Simulation summary

* Sn2S3Se (Cm), at 1.5 GPa: r2SCAN+D3(BJ) longest distance from Se to its first shell of neighbours 2.677 Å, change in volume -4.541 %
* Nb2Se3 (P21/m), +1.2% uniaxial strain along [100]: PBE longest distance from Se to its first shell of neighbours 3.041 Å, mean transverse strain -0.256 %
* Sn8S3Se3Te2 (Pm, monoclinic), +3% strain applied along the [100] axis: rev-vdW-DF2 longest distance from Se to its first shell of neighbours 2.812 Å, mean transverse strain -0.868 %
* Ge2SSe3 (C2), -2.4% biaxial strain in the (001) plane: r²SCAN longest distance from Se to its first shell of neighbours 2.369 Å, strain normal to the (001) plane 2.534 %